| compound | symmetry | functional | number of 2p electrons per oxygen atom in filled states | DOS-weighted average of E − E_VBM over occupied O 2p states [eV] |
|---|---|---|---|---|
| K5LiGe2O7 | P21/c | DFT-r2SCAN | 5.2 | -1.30 |